Computed values

bare, unpassivated amorphous InGaZnO4, surface Zn atom (bonded to 3 O, and to Cl of the adsorbate; 1.5 Å below the adsorbate-free surface's top heavy atom; one of 2 alike) beside reacted SiMe3Cl (split into C3H9Si (on O) and Cl (on Zn)), adsorbed at an areal density of 0.86/nm² by r2SCAN ΔSCF on r2SCAN+rVV10 geometries (remark: its lab check passed, but had no case like this; one small patch, and a learned potential made the glass; other products may be lower) → ΔBE(Zn 2p3/2) vs. the substrate peak 0.31 eV, Zn 2p3/2 initial-state shift vs. the substrate line 0.18 eV, Zn 2p3/2 XPS shift due to final-state effects, measured from the substrate's own peak 0.13 eV
SiO2 in P3121, α-quartz phase, under hydrostatic tensile stress by r²SCAN → engineering volume strain εV at a direction-averaged linear strain of 0.8% 2.4 %, engineering volume strain εV at a direction-averaged linear strain of 2% 6.1 %, engineering volume strain εV at a direction-averaged linear strain of 3% 9.3 %, engineering volume strain εV at a direction-averaged linear strain of 3.5% 10.9 %, engineering volume strain εV at a direction-averaged linear strain of 3.8% 11.7 %